Simulation summary

[HSE06 on r2SCAN geometries] amorphous ternary oxide containing gallium and zinc in a mole ratio of 1 to 1, O atom (bonded to 1 Ga and 2 Zn at 1.85 to 1.94 Å), defect-free, quenched sample 2 (remark: such values missed their lab check; a learned potential made the glass): C_Q(¹⁷O) = 5.31 MHz
[rev-vdW-DF2] CH2CHCH2O adsorbed on Rh(111) precovered with 5.7 CO per nm², 1.57 nm² cell: total net Bader charge summed over the adsorbate atoms = -0.29 e, adsorption-induced work function shift Δφ = -0.48 eV, highest harmonic wavenumber of the adsorbate = 3101 cm^-1
[r2SCAN meta-GGA] hexagonal GaN (No. 186), Ni_Ga at a c-type screw threading dislocation, Burgers vector [0001], line along [0001], lowest core structure found, one defect per 10.4 Å of line: nearest-neighbour distance of Ni in the bulk, charge state 0 = 1.94 angstrom, Lowdin charge of Ni, bulk defect in charge state 0 = 1.37 e, m_Hirshfeld(Ni) in the bulk, q = 0 = 1.85 μ_B, bulk defect relaxation volume (q = 0) = -0.6 Å³
[LAK on r2SCAN geometries] non-crystalline In–Ga–Zn oxide with [In]:[Ga]:[Zn] = 2:1:1, In atom (bonded to 6 O; 3.67 Å from the defect) at an O vacancy holding one H (charge -1; as H on metal; the missing O was bonded to 2 In and 2 Zn; nearest metals Zn at 1.5 Å, In at 2.1 Å, In at 2.2 Å, Zn at 2.4 Å and In at 3.4 Å) (remark: such values missed their lab check, which had only other elements; a learned potential made the glass; it may ionize in a larger cell; metals trap two of the electrons, and in HSE06 such forms are almost never as stable as charge +1; the sign means little, as η is near 1): ¹¹⁵In NQCC (C_Q) = 177 MHz
[rev-vdW-DF2] rhombohedral-stacked MoS2 bilayer in the AbA BcB configuration, at +2% biaxial strain, sites lettered from the bottom, anions in capitals (remark: not checked against measurements): electrostatic potential step Δφ across the slab (vacuum above minus below) = -69.3 mV, interlayer shear phonon frequency with the layers treated as rigid = 23.2 cm^-1, interlayer breathing frequency ωLB in the rigid-layer model = 37.8 cm^-1, energy spacing between the highest and second-highest valence bands at K = 75 meV, average electrostatic potential at the top-layer atoms relative to the bottom-layer atoms = -68.0 mV
[r2SCAN meta-GGA] InGaZnO4 (amorphous), O atom (bonded to 1 In, 1 Ga and 1 Zn; 3.51 Å from the defect) at interstitial H (charge -1; as a hydroxyl; nearest metals Zn at 2.4 Å, Ga at 2.5 Å, Ga at 2.5 Å, In at 2.7 Å and Zn at 3.2 Å) (remark: not checked against measurements; a learned potential made the glass; metals trap two of the electrons, and in HSE06 such forms are almost never as stable as charge +1; includes a lasting rearrangement of the glass; without the cell's charged background, about 0.2 eV higher per unit of positive charge; with the core hole its sign may differ): initial-state O 1s binding energy relative to the average for oxygen in the defect-free film = 0.09 eV, initial-state O 1s core-level shift (CLS) from the same atom's binding energy in the pristine structure = 0.03 eV
[DFT (PBEsol)] 6-atom Mo cluster on the Ir(111) surface, lowest form found, unreacted with the surface (remark: the same calculation in r2SCAN+rVV10 missed its lab check; rests on an intact structure that is metastable against reacting with the surface): dissociation energy into adsorbed 4-atom and 2-atom clusters = 1.11 eV
[transition-state theory on optB88-vdW//r2SCAN+rVV10] amorphous HfO2 with 6.7 OH per nm², carrying the product of O-H* + RuO4 → O-RuO3(OH)*, reaction RuO3(OH)* + H2 → (RuO3(OH)·H2)* (with its H-H bond parted), 1.19 nm² cell, gas at 10 Pa (remark: not checked against measurements; one patch of a glass that a learned potential made): log10(r_net / s⁻¹) per site at 150 °C, competing reactions neglected = 1.3, log10(r_net / s⁻¹) per site at 250 °C, competing reactions neglected = 1.6, log10(r_net / s⁻¹) per site at 350 °C, competing reactions neglected = 1.9, log10(r_net / s⁻¹) per site at 450 °C, competing reactions neglected = 2.0